Simulation summary

SnMn₂F₆ (space group P3̄1m, No. 162)
functional: DFT (PBEsol)
net moment: 1.11 μB/atom

Sn₈GePb₇ (space group P4̄, No. 81), -1.6% (110) biaxial strain
functional: DFT (PBEsol)
remark: doubtful
energy relative to the unstrained cell: 3.964 meV/atom